Computed values

[DFT-r2SCAN] orthorhombic ordered Cd0.6Hg0.4S0.8Te0.2 in Imm2, #44, Va_Hg⁰ (next to 4 S), 30-atom simulation cell, with respect to the elemental phases: formation energy = 2.73 eV
[DFT-PBEsol] Mn3Co in P4/mmm (remark: doubtful): bulk modulus = 198 GPa
[DFT-r2SCAN] monoclinic Pt5Ge in C2/m, #12: lattice constant a = 5.573 Å, lattice constant b = 7.634 Å, lattice constant c = 8.697 Å, density = 18.93 g/cm³, mean distance to the nearest neighbour = 2.536 Å, β of the conventional cell = 96.23 °
[DFT-r2SCAN] Ba2S in P4/nmm, neutral S interstitial, 24-atom cell, Ba-rich: formation energy = 0.01 eV
[DFT-HSE06] tetragonal CdZnPbGeAs4 in I-4, #82: calculated band gap = 0.00 eV
[DFT-r2SCAN] AgBC4N4 in P-43m, As substituting for C, 1 in 16 (remark: doubtful): calculated widest gap near the Fermi level = 1.484 eV
[SevenNet-0 (machine-learned potential)] orthorhombic Sc4AsTe3 in Cmmm, #65, Ni_As, sublattice concentration 1/4: substitution energy = 1.74 eV
[DFT-PBEsol] SrCaCu2As2 in P-3m1: bulk modulus = 68 GPa
[DFT-PBEsol] tetragonal Ti2NbC2N in I4mm, #107: lowest optical phonon at the zone centre (negative if imaginary) = 210.5 cm⁻¹
[DFT-r2SCAN] trigonal Sc3RuPt2(10-10) slab in P-3m1, #164, 3.9 Å thick film: work function = 3.62 eV
[DFT-r2SCAN] rhombohedral Sc4Pt3Ga(11-20) slab in R-3m, #166, 9.3 Å thick film: mean distance to the nearest neighbour = 2.726 Å, distance between the film's outermost nuclei = 7.309 Å, shortest distance between two atoms = 2.611 Å
[DFT-r2SCAN] Ni3In in P63/mmc, Pb substituting for In, 1 in 6: density of states within about 0.4 eV of the Fermi level = 0.860 states/eV per atom, spin polarisation near the Fermi level = -36.22 %, largest spin moment on one atom = 0.273 μB